B2 YAu (space group No. 221)
functional: MACE-MPA-0 (a learned potential that was trained on PBE), at its own relaxed structure and not DFT's
formation energy: -0.87 eV per atom